Computed values

We ran LAK on r2SCAN geometries on an In atom (neighbours O at 2.04, 2.09, 2.10 and 2.10 Å; nearest metal Zn at 3.21 Å; 4.87 Å from the defect) at an O vacancy (charge +1; the missing O was bonded to 1 Ga and 2 Zn; nearest metals Ga at 1.9 Å, Zn at 2.3 Å, Zn at 2.3 Å, Zn at 3.1 Å and In at 3.7 Å) in low-density non-crystalline InGaZnO<sub>4</sub> (mass density 5.24 g/cm³) (remark: a learned potential made the glass; this form is never the stable one in HSE06) and found that its net s spin on the atom (in its PAW sphere) is 0.002 electrons, its net p spin on the atom (in its PAW sphere) is 0.001 electrons and its net d spin on the atom (in its PAW sphere) is 0.000 electrons.